DFT results

| crystal | symmetry | method | energy of mixing from Au3In and Ag3In in the I4/mmm structure [meV/atom] |
|---|---|---|---|
| Ag2AuIn | F222 | PET-OMat-S (machine-learned potential) | -31.20 |